At the rev-vdW-DF2 level, the reaction Ru(Me-amd)2(CO)2* → Ru(CH3NC(CH3)NCH2)(Me-amd)(CO)2* + H* on Ru(0001) precovered with 5.7 CO per nm² (1.59 nm² cell, Me-amd: N,N'-dimethylacetamidinate) (remark: this method missed its lab check on clean surfaces' barriers; the clean surface was searched harder than the layer) shows an energy of the transition state less that on the clean surface, both relative to the gas of 0.28 eV.